{"compound": "ordered ScSi0.5Ge0.5Se3", "space_group": "R3, #146", "system": "(0001)-plane biaxial strain: -3%", "method": "r2SCAN+D3(BJ)", "remark": "without LO-TO splitting", "maximum zone-center phonon frequency (no LO-TO splitting) [1/cm]": 471}
{"compound": "CrAlSe3", "space_group": "Cmc21", "method": "rVV10", "average electron effective mass [m_0]": 0.76}
{"compound": "Ta2Pt3 intermetallic", "space_group": "I4/mmm, #139", "method": "AM05", "theoretical band-gap energy [eV]": 0.00}
{"compound": "GeLi2S4Zn", "space_group": "I-42m, #121", "method": "vdW-DF-cx", "remark": "without LO-TO splitting", "maximum zone-center phonon frequency (no LO-TO splitting) [1/cm]": 420}
{"compound": "magnesium sulfide (MgS2)", "space_group": "Pa-3, #205", "system": "(001)-plane biaxial strain: -1%", "method": "PBEsol", "remark": "without LO-TO splitting", "maximum zone-center phonon frequency (no LO-TO splitting) [1/cm]": 494}
{"compound": "beryllium mercury zinc sulfide (Be3Hg2ZnS6)", "space_group": "P3m1, #156", "system": "(0001)-plane biaxial strain: -3.6%", "method": "r²SCAN", "unit cell dimension a [Å]": 3.559, "cell length c [Å]": 19.36, "D_calc [g/cm³]": 5.365, "mean nearest-neighbour distance [Å]": 2.196, "shortest Hg–neighbor distance in the first coordination shell [Å]": 2.427, "d_max from Hg to its first coordination shell [Å]": 2.519}
{"compound": "copper sulfide (Cu3S2)", "space_group": "R32, #155", "method": "HISS", "remark": "without LO-TO splitting", "maximum zone-center phonon frequency (no LO-TO splitting) [1/cm]": 302}
{"compound": "nickel mercury antimonide (Ni4HgSb)", "space_group": "C2/m, #12", "method": "HSE06", "density of states N(E) averaged over approximately E_F ± 0.2 eV [states/eV per atom]": 0.426, "G_Hill [GPa]": 33.82, "modulus of elasticity (Hill average) [GPa]": 94.62, "polycrystalline Poisson's ratio ν (Hill average)": 0.399, "isotropic aggregate V_P [km s⁻¹]": 4.209, "shear sound speed (polycrystalline) [km s⁻¹]": 1.726}
{"compound": "L12 Pt3Zn", "system": "with the lattice vectors of CoPt3", "method": "PBEsol", "remark": "without LO-TO splitting", "maximum zone-center phonon frequency (no LO-TO splitting) [1/cm]": 217}
{"compound": "tetragonal yttrium disilicide", "system": "(001)-plane biaxial strain: +1.5%, cell clamped out of plane", "method": "r²SCAN", "mean nearest-neighbour distance [Å]": 2.609, "shortest Y–neighbor distance in the first coordination shell [Å]": 3.097, "d_max from Y to its first coordination shell [Å]": 3.164}
{"compound": "CoPd3Ni4 intermetallic", "space_group": "P4/mmm, #123", "method": "PBEsol", "density of states N(E) averaged over approximately E_F ± 0.2 eV [states/eV per atom]": 1.411, "spin polarisation near the Fermi level [%]": -71.85, "G_Hill [GPa]": 88.54, "modulus of elasticity (Hill average) [GPa]": 233.7, "C11 [GPa]": 352.6, "C12 [GPa]": 117.3}
{"compound": "CoBi intermetallic", "space_group": "P63/mmc, #194", "method": "PBEsol", "density of states N(E) averaged over approximately E_F ± 0.2 eV [states/eV per atom]": 0.838, "average electron speed at the Fermi level [10⁵ m/s]": 4.146, "G_Hill [GPa]": 60.31, "modulus of elasticity (Hill average) [GPa]": 155.7, "C11 [GPa]": 185.5, "C12 [GPa]": 89.59}